First-principles data

## gas-phase dissociative ionization e⁻ + SiF(OMe)3 → Si(OMe)3⁺ + F + 2 e⁻
B2GP-PLYP-D3(BJ)//ωB97X-D3(BJ) results
remark: not checked against measurements
thermodynamic energy threshold E$_{thr}$ at 0 K: 12.98 eV